Calculated properties

formula, system, method, result
CHCCHCHCC* + O* -> CCCHCHCC* + OH* on Mo (110), -, rev-vdW-DF2, C-H distance in the transition state (breaking bond) 1.54 Å; H-O distance in the transition state (forming bond) 1.25 Å; magnitude of the transition state's imaginary frequency (rigid slab) 1588 cm-1; net Bader charge on the adsorbate in the transition state -3.27 e; zero-point correction to the forward barrier -0.15 eV
dissociation of adsorbed HCN into adsorbed CN and H on the Co/Si-terminated CoSi2(110) surface, -, rev-vdW-DF2, C-H distance in the transition state (breaking bond) 1.75 Å; magnitude of the transition state's imaginary frequency (rigid slab) 663 cm-1; net Bader charge on the adsorbate in the transition state -1.89 e; zero-point correction to the forward barrier -0.15 eV
reaction Rh(cod)* → Rh(cyclo[CH2CH2CHCHCH2CHCHCH])* + H* on Rh(111), "cod: 1,5-cyclooctadiene", rev-vdW-DF2, C-H distance in the transition state (breaking bond) 1.18 Å; magnitude of the transition state's imaginary frequency (rigid slab) 266 cm-1; net Bader charge on the adsorbate in the transition state 0.14 e; zero-point correction to the forward barrier -0.12 eV
C2H5* + O* -> C2H4* + OH* on Ir (111), -, rev-vdW-DF2, C-H distance in the transition state (breaking bond) 1.38 Å; H-O distance in the transition state (forming bond) 1.39 Å; magnitude of the transition state's imaginary frequency (rigid slab) 1428 cm-1; net Bader charge on the adsorbate in the transition state -0.66 e; zero-point correction to the forward barrier -0.15 eV
reaction cyclo[CH(CH(CH3)2)CH2CH2CH(CH3)CH2CH2]* → cyclo[C(CH(CH3)2)CH2CH2CH(CH3)CH2CH2]* + H* on Ru(10-15), -, rev-vdW-DF2, C-H distance in the transition state (breaking bond) 1.49 Å; magnitude of the transition state's imaginary frequency (rigid slab) 861 cm-1; net Bader charge on the adsorbate in the transition state 0.00 e; zero-point correction to the forward barrier -0.18 eV
CH2(ads) → CH(ads) + H(ads) on ε-TaN(10-11) (N termination), -, rev-vdW-DF2, C-H distance in the transition state (breaking bond) 1.66 Å; magnitude of the transition state's imaginary frequency (rigid slab) 805 cm-1; net Bader charge on the adsorbate in the transition state -1.22 e; zero-point correction to the forward barrier -0.09 eV
dissociation of adsorbed CHNH into adsorbed CNH and H on Cu(111), -, rev-vdW-DF2, C-H distance in the transition state (breaking bond) 1.46 Å; magnitude of the transition state's imaginary frequency (rigid slab) 743 cm-1; net Bader charge on the adsorbate in the transition state -0.41 e; zero-point correction to the forward barrier -0.21 eV
the reaction Co(iPr-amd)* → Co(CH3CH(CH2)NC(CH3)NCH(CH3)CH3)* + H* on Co(0001), "iPr-amd: N,N'-diisopropylacetamidinate", rev-vdW-DF2, C-H distance in the transition state (breaking bond) 1.55 Å; magnitude of the transition state's imaginary frequency (rigid slab) 919 cm-1; net Bader charge on the adsorbate in the transition state -0.42 e; zero-point correction to the forward barrier -0.16 eV
reaction Ni(dmap)2* → Ni(CH3N(CH2)CH2CH(CH3)O)(dmap)* + H* on Ni(111), dmap: 1-dimethylamino-2-propoxide, rev-vdW-DF2, C-H distance in the transition state (breaking bond) 1.53 Å; magnitude of the transition state's imaginary frequency (rigid slab) 829 cm-1; net Bader charge on the adsorbate in the transition state -0.35 e; zero-point correction to the forward barrier -0.19 eV
H abstraction from adsorbed cyclo[CCH2CH2CHCHCH2CH2CH] giving adsorbed cyclo[CCH2CH2CHCHCHCH2CH] and adsorbed H on Al-terminated θ-CuAl2(001), -, rev-vdW-DF2, C-H distance in the transition state (breaking bond) 1.63 Å; magnitude of the transition state's imaginary frequency (rigid slab) 921 cm-1; net Bader charge on the adsorbate in the transition state -2.90 e; zero-point correction to the forward barrier -0.22 eV
reaction Ni(dmap)* → Ni(CH3N(CH3)CH2C(CH3)O)* + H* on Ni-terminated δ-Ni2Si(100) (axes b < a < c), dmap: 1-dimethylamino-2-propoxide, rev-vdW-DF2, C-H distance in the transition state (breaking bond) 1.93 Å; magnitude of the transition state's imaginary frequency (rigid slab) 247 cm-1; net Bader charge on the adsorbate in the transition state -0.23 e; zero-point correction to the forward barrier -0.20 eV
the reaction cyclo[CH2CH2CH2CH2CH]* → cyclo[CH2CH2CH2CHCH]* + H* on N/Ti-terminated TiN(100), -, rev-vdW-DF2, C-H distance in the transition state (breaking bond) 1.79 Å; magnitude of the transition state's imaginary frequency (rigid slab) 572 cm-1; net Bader charge on the adsorbate in the transition state -0.52 e; zero-point correction to the forward barrier -0.14 eV